First-principles data

compound	symmetry	case	method	remark	result
rutile TiO2	P42/mnm, #136	Rh on the Ti site, magnetic moment 2 μB in charge state +1 and 1 μB in charge state 0, metastable configuration in charge states +1 and 0	hybrid DFT (HSE06)	depends on the cell's size; the host also self-traps holes; such barriers missed their lab check, and real ones can be far lower	classical capture barrier from the configuration-coordinate curves (hole capture at charge 0) 0.01 eV; Marcus capture barrier (hole capture at charge 0) 0.00 eV
Si	-	defect pair of Te at a substitutional site and C at an interstitial site, total magnetic moment 1 μB for q = +1 and 0 μB for q = 0	DD-r²SCAN	from an extrapolated curve; such barriers missed their lab check, and real ones can be far lower	classical capture barrier from the configuration-coordinate curves (electron capture at charge +1) 1.43 eV; classical capture barrier from the configuration-coordinate curves (hole capture at charge 0) 0.70 eV
monoclinic InGaZnO4	P2/m, #10	defect pair of Al on the Ga site and F at an interstitial site, no cation disorder, net spin moment per supercell 3 μB in charge state +2 and 2 μB in charge state +1	hybrid DFT (HSE06)	the same atoms are lower as another defect; the carrier changes its orbital on the way; from an extrapolated curve; such barriers missed their lab check, and real ones can be far lower	classical capture barrier from the configuration-coordinate curves (electron capture at charge +2) 0.52 eV; Marcus capture barrier (electron capture at charge +2) 0.88 eV; Marcus capture barrier (hole capture at charge +1) 0.23 eV
beta-Ga2O3	-	As on the Ga site, Ga sublattice position coordinated by 4 O atoms, mean separation 1.84 Å, total spin magnetization 0 μB (charge state +2), 1 μB (charge state +1)	DD-r²SCAN	one charge is never the lowest (negative U); the host also self-traps holes; such barriers missed their lab check, and real ones can be far lower	classical capture barrier from the configuration-coordinate curves (hole capture at charge +1) 0.76 eV
A-type La2O3	-	Sr on the La site, total magnetic moment 2 μB for q = +1 and 1 μB for q = 0	HISS	the same atoms are lower as another defect; the host also self-traps holes; such barriers missed their lab check, and real ones can be far lower	classical capture barrier from the configuration-coordinate curves (hole capture at charge 0) 0.01 eV; Marcus capture barrier (hole capture at charge 0) 0.01 eV
bixbyite In2O3	Ia-3	Mg on In's site, on the In site with 6 O neighbours at a mean 2.19 Å, net spin 2 μB at charge +1 and 1 μB at charge 0	DD-r²SCAN	the same atoms are lower as another defect; such barriers missed their lab check, and real ones can be far lower	classical capture barrier from the configuration-coordinate curves (electron capture at charge +1) 0.55 eV
rhombohedral LaAlO3	R-3c, #167	missing Al atom, total magnetic moment 3 μB for q = +2 and 2 μB for q = +1	DFT (r2SCAN)	the same atoms are lower as another defect; the spin is unsure; from an extrapolated curve; such barriers missed their lab check, and real ones can be far lower	classical capture barrier from the configuration-coordinate curves (hole capture at charge +1) 0.16 eV; Marcus capture barrier (hole capture at charge +1) 0.18 eV
4H-SiC	-	defect pair of F on the C site and a missing C atom, one C(h) and one C(k) site, total magnetic moment 1 μB in charge state +2 and 0 μB in charge state +1, metastable configuration for charge +2	hybrid DFT (HSE06)	it has rearranged away from the named sites; from an extrapolated curve; such barriers missed their lab check, and real ones can be far lower	classical capture barrier from the configuration-coordinate curves (hole capture at charge +1) 0.00 eV